{"compound": "InGaZnO₄ (amorphous)", "system": "O atom (bonded to 2 In, 1 Ga and 1 Zn at 1.94 to 2.24 Å), defect-free, melt-quenched sample 1", "method": "HSE06 on r²SCAN geometries", "remark": "such values missed their lab check; a learned potential made the glass", "oxygen-17 quadrupolar coupling C_Q [MHz]": -1.76}